Calculated properties

Crystal; Symmetry; Theory; Result
ZnRhF6; R-3; r2SCAN; volume 12.2 Å³ per atom
Sr3CaH4Br4; P4mm; r2SCAN+rVV10; "electron density of states mass 0.56 m_e; effective density of conduction states at 300 K 1.1e+19 per cm³; distance to the next conduction band 0.20 eV; hole mass 0.95 m_e; hole density of states mass 1.1 m_e; effective density of valence states at 300 K 3e+19 per cm³"
C8H16Cl2N4O2; P2_1; r2SCAN+rVV10; nearest neighbours (H–Cl) 1.98 Å
AgPd(SO4)2; C2/m; r2SCAN shifted to the HSE06 gap; "theoretical onset above band gap 0.08 eV; onset of direct absorption at 10 per μm 1.31 eV; direct absorption at 589 nm 41 per μm; efficiency of an ideal solar cell 0.5 μm thick by direct absorption 30.6 %"
Tl3NbS4; I-43m; r2SCAN+rVV10; bulk modulus 28 GPa
Ba2GaRuO6; Fm-3m; r2SCAN; "gap slope with pressure -6.3 meV/GPa; theoretical gap slope with log volume 1.06 eV; theoretical least direct gap slope with log volume 0.77 eV; log moment slope with log volume 0.16; hydrostatic bulk modulus 167 GPa"
Pd2Au3Bi2; P-1; r2SCAN; "colour CIELAB (L*) 82; colour CIELAB (a*) 0.00; colour CIELAB (b*) 3; colour CIELAB (C*) 3"
Li2PbVCl6; R3; r2SCAN+U; sizes of spin moments (with spin-orbit coupling, V) 2.50 μB
HfFeIrGa; F-43m; r2SCAN; "shear modulus 99.7 GPa; Young's modulus 254 GPa; Poisson ratio 0.28; density 14.1 g/cm³; hydrostatic bulk modulus 189 GPa; universal anisotropy index 0.11"
Sr2IrPtZn6; Fm-3m; r2SCAN; volume 22.3 Å³ per atom
azurite (Cu3(CO3)2(OH)2); -; r2SCAN+U; net magnetic moment 0.00 μB per atom
CsKPtSe2; Imm2; HSE06; "theoretical least direct gap 2.67 eV; theoretical band gap with spin-orbit coupling 1.99 eV; theoretical least direct gap with spin-orbit coupling 2.62 eV"
C16H15AgClN3; P-1; r2SCAN+SOC; "valence spin splitting 0.00 meV; valence spin splitting coefficient α 0.00 eV Å; conduction spin splitting 0.00 meV; conduction spin splitting coefficient α 0.00 eV Å"
Tl2Fe2Br7; Cm; r2SCAN+U+rVV10; "electron mass (at 9° from c) 8.1 m_e; electron mass (at 9° from the normal to the bc plane) 19 m_e; electron mass (along b) 22 m_e"
Na2AcPuTe4; P2/m; r2SCAN+rVV10; "electrons per atom (filled shells, Te 5s) 1.7; band centre from the valence band top (filled shells, Te 5s) -10.29 eV; electrons per atom (filled shells, Te 5p) 4.7; band centre from the valence band top (filled shells, Te 5p) -1.90 eV"
Mo5Sb4; I4/m; r2SCAN; "nearest neighbours (Mo–Sb) 2.69 Å; nearest neighbours (Mo–Mo) 2.85 Å"